- NbSe$_{4}$Zr (P2/m): r²SCAN+rVV10 ΔE$_{f}$ -1.2 eV atom⁻¹
- Nb2VZn (P4/mmm): MACE-MPA-0 (machine-learned potential) frequency of the lowest Γ-point optical mode (negative values denote imaginary frequencies) 83.70 cm⁻¹
- AlPSSi (P3m1): rev-vdW-DF2 mean atomic volume 21 Å^3/atom
- HfSSe$_{3}$Sn (P3m1), under 1 GPa: HSE06+D3 (remark: doubtful: two programs disagree under rev-vdW-DF2) calculated VBM–CBM gap 0.9 eV
- Nb$_{11}$Ni (Immm): DFT (PBEsol) Debye temperature from elastic constants 269.1 K
- P$_{2}$SeVY$_{4}$ (P2/m): PBEsol+SOC total magnetic moment per atom 0.5 μB per atom
- AlSeCl7 (P1), at 6 GPa: r²SCAN+D3(BJ) frequency of the lowest Γ-point optical mode (negative values denote imaginary frequencies) 70.33 cm⁻¹
- AuC$_{2}$SiTa$_{4}$ (P$\bar{6}$m2): DFT (PBEsol) ΔE$_{f}$ -0.5 eV atom⁻¹